Simulation summary

crystal, space group, method, result
Fe10O11, P-1, r²SCAN+U, gap slope with pressure -16.7 meV/GPa; calculated gap slope with log volume 2.68 eV; log moment slope with log volume 0.11; hydrostatic bulk modulus 160 GPa
Cu3TaTeSe3, R3m, r2SCAN, gap slope with pressure -26.4 meV/GPa; calculated gap slope with log volume 0.98 eV; calculated least direct gap slope with log volume 1.08 eV; hydrostatic bulk modulus 37.2 GPa
CuSi2P3, Cc, r2SCAN, gap slope with pressure -11.8 meV/GPa; calculated gap slope with log volume 1.25 eV; calculated least direct gap slope with log volume 1.25 eV; hydrostatic bulk modulus 105 GPa
SrCaNi(PO4)2, P-1, r²SCAN+U, gap slope with pressure 12.3 meV/GPa; calculated gap slope with log volume -1.04 eV; calculated least direct gap slope with log volume -1.03 eV; log moment slope with log volume -0.01; hydrostatic bulk modulus 84.5 GPa